Computed values

compound & symmetry & case & theory & remark & result \\
\hline
InSSe$_{2}$Y & Cm & - & r2SCAN+D3(BJ) & - & average volume per atom 27.5 Å³/atom \\
HfTaGe & I4/mmm & Zr substituting for Hf, 10% Zr & r2SCAN & - & unit-cell parameter a 3.855 Å; lattice parameter c 14.74 Å; avg. dopant–NN distance (5 neighbors) 2.796 Å; relative change in volume per atom 0.221 % \\
Mo4S5Se2Te & Pm & sheet, 3 layers & r2SCAN+D3(BJ)-ATM+SOC & doubtful & conduction band minimum below the vacuum level 3.89 eV \\
CuIr$_{3}$La$_{2}$P$_{4}$ & P$\bar{4}$m2 & neutral interstitial B, 30-atom cell, from the pure elements & rVV10 & doubtful: it includes the strain energy of another functional's geometry & E$_{f}$ 2.25 eV \\
AuPd$_{5}$Sr$_{8}$ & I$\bar{4}$ & Ba substituting for Sr (next to 1 Au and 2 Pd), 1 in 16 & PBEsol & - & ΔE$_{sub}$ 0.03 eV \\
Cu3Au-type Ni$_{3}$Pt & - & Au substituting for Pt, 1 in 8 & HSE06 & doubtful: it includes the strain energy of another functional's geometry & ΔE$_{sub}$ -1.62 eV \\
Fe$_{2}$NiPd$_{3}$ & C2/m & - & EAM (force field) & - & average volume per atom 13.3 Å³/atom \\
BaF$_{8}$Fe$_{2}$ & C2 & Cl substituting for F (site 2 of 4), 1 in 24 & PBEsol & - & net spin magnetisation per cell 0.000 μB; maximum local spin moment 3.942 μB \\
AuPdSc$_{2}$ & P4/mmm & (110) surface, 9.4 Å film & HSE06 & - & E$_{vac}$ − E$_{F}$ 3.46 eV \\
C$_{2}$F$_{3}$La$_{3}$O$_{9}$Si & Amm2 & - & r2SCAN & doubtful: the cell and its end members may not have kept one structure & E$_{mix}$ (ref. LaCO$_{3}$F and LaSiO$_{3}$F, both P$\bar{6}$2m) 13.70 meV/atom \\
CHf$_{2}$In & R3m & - & PBEsol & - & enthalpy of formation -0.75 eV per atom \\
Cu2Al & P-3m1 & (11-20) surface, 8.2 Å film & HSE06 & doubtful: it includes the strain energy of another functional's geometry & surface energy per unit area 1.37 J/m2 \\
CaRuY$_{2}$ & P4/mmm & (110) surface, 7.2 Å film & rev-vdW-DF2 & - & theoretical electronic band gap 0.00 eV \\
RuV$_{2}$ & P$\bar{3}$m1 & - & PBEsol & - & DOS within ~0.2 eV of E$_{F}$ 0.743 states/eV per atom; Fermi-surface average of v$_{F}$ 4.318 10⁵ m/s; arithmetic mean of the Voigt and Reuss shear moduli 121.0 GPa; isotropic Young's modulus in the Voigt–Reuss–Hill (VRH) scheme 313.3 GPa; single-crystal elastic constant C11 419.0 GPa; single-crystal elastic constant C12 195.3 GPa \\
Ge$_{2}$S$_{5}$Se$_{5}$Sn$_{3}$ & Cm & 2D sheet, 2 layers & HISS & doubtful & IP 6.42 eV \\
NiRhRu$_{4}$ & P3m1 & - & HSE06 & - & DOS within ~0.2 eV of E$_{F}$ 0.708 states/eV per atom \\
ZrAuIn & P63mc & (11-20) surface, 6.9 Å film & PBEsol & - & surface energy per unit area 1.64 J/m2 \\
AuIn$_{8}$ & I4/mmm & (100) surface, 9.8 Å film & HISS & - & DOS within ~0.2 eV of E$_{F}$ 0.302 states/eV per atom \\
Pd$_{3}$Pt$_{4}$Sb & I4/mmm & (100) surface, 4.0 Å film & HSE12s & - & theoretical electronic band gap 0.00 eV \\
CuF$_{4}$Sr & I4/mcm & Cr substituting for Cu, 1 in 4 & r2SCAN & doubtful: the moment doesn't fit the electron count, so bands are partly filled on this k-mesh & net spin magnetisation per cell 6.879 μB; maximum local spin moment 3.196 μB \\
CN$_{2}$Zr$_{6}$ & P$\bar{3}$1m & (10$\bar{1}$0) surface, 14.7 Å film & HSE06 & doubtful: it includes the strain energy of another functional's geometry & surface energy per unit area 1.98 J/m2 \\
Cd$_{3}$Se$_{2}$Te$_{2}$Zn & Amm2 & neutral Zn on the Te site, 32-atom cell & r2SCAN & - & theoretical widest gap in the density of states around E$_{F}$ 0.915 eV; theoretical energy gap between occupied and unoccupied states 0.915 eV \\
FeMnSnTa & F$\bar{4}$3m & - & PET-OMat-S (machine-learned potential) & - & average volume per atom 14.4 Å³/atom \\
AlCo$_{6}$Ge & P4/mmm & neutral Co-site vacancy (site 2 of 3), 32-atom cell & r2SCAN & - & DOS within ~0.4 eV of E$_{F}$ 0.675 states/eV per atom; electron spin polarization in an energy window around E$_{F}$ -45.86 %; maximum local spin moment 2.072 μB \\
TaCuAl6 & P4/mmm & neutral Cu vacancy, 32-atom cell, from the pure elements & r2SCAN+SOC & - & E$_{f}$ 1.10 eV \\
CuHf$_{4}$RhTi$_{3}$Zr$_{3}$ & R3m & - & WC & - & DOS within ~0.4 eV of E$_{F}$ 1.223 states/eV per atom \\
monoclinic Ag$_{2}$CO$_{3}$ & - & Co substituting for C, 1 in 6 & r2SCANh & doubtful & net spin magnetisation per cell 4.985 μB \\
Al$_{3}$As$_{4}$In$_{3}$N$_{2}$ & P3m1 & neutral In-site vacancy (next to 3 N), 36-atom cell & r2SCAN & - & DOS within ~0.4 eV of E$_{F}$ 0.310 states/eV per atom \\
CoPdAs6 & C2/m & (110) surface, 8.9 Å film & SG4 & - & DOS within ~0.2 eV of E$_{F}$ 0.342 states/eV per atom \\
Ni$_{4}$Ti$_{3}$ & R$\bar{3}$ & - & LDA & - & DOS within ~0.4 eV of E$_{F}$ 0.900 states/eV per atom \\
NiP$_{2}$Y & I$\bar{4}$m2 & - & PBEsol & - & DOS within ~0.4 eV of E$_{F}$ 0.329 states/eV per atom \\
CdInGaGeN4 & I-4 & - & PBEsol & - & hole eff. mass (directional harmonic avg.) 0.205 m0; arithmetic mean of the Voigt and Reuss shear moduli 73.61 GPa; isotropic Young's modulus in the Voigt–Reuss–Hill (VRH) scheme 191.4 GPa; maximum zone-centre vibrational frequency of the computational cell 703.9 cm-1; E$_{mix}$ (ref. CdIn$_{2}$GeN$_{4}$ and CdGa$_{2}$GeN$_{4}$, both I$\bar{4}$2m) -5.935 meV/atom; Poisson's ratio (Hill) 0.300 \\